{"compound": "amorphous InGaZnO4", "system": "In atom (neighbours O at 2.11, 2.11, 2.18, 2.24, 2.25 and 2.32 Å; nearest metal Zn at 2.93 Å; 4.83 Å from the defect) at an O vacancy (charge +1; the missing O was bonded to 1 Ga and 2 Zn; nearest metals Ga at 1.7 Å, Zn at 2.1 Å, Zn at 2.4 Å, Ga at 3.2 Å and Ga at 3.4 Å)", "method": "DFT (r2SCAN)", "remark": "not checked against measurements; a learned potential made the glass; it may ionize in a larger cell; this method's Ga and In couplings were 30 to 70% too small in two measured radicals; the isotropic part lacks core polarization; this form is never the stable one in HSE06", "isotropic ¹¹⁵In hyperfine coupling [MHz]": 270, "principal ¹¹⁵In hyperfine value (smallest in size) [MHz]": 264, "principal ¹¹⁵In hyperfine value (middle in size) [MHz]": 265, "principal ¹¹⁵In hyperfine value (largest in size) [MHz]": 280}